First-principles data

Within r2SCAN+rVV10, a wurtzite Al0.86Sc0.14N(0001) capacitor with N-terminated MoN(0001) electrodes under short-circuit boundary conditions (8-cation-layer monodomain film, minority cations ordered in zigzag chains, sharp interfaces, NiAs-structure MoN electrodes strained to the film lattice) (remark: the same calculation in HSE06 missed its lab check; an electrode reconstructed; sensitive to spin) is found to have a conduction-band offset from the electrode Fermi level (P away from the interface) of 2.74 eV, an n-type Schottky barrier with polarisation pointing towards the interface of 3.47 eV, a p-type SBH (polarization away from the interface) of 1.19 eV and a p-type SBH (polarization into the interface) of 0.45 eV.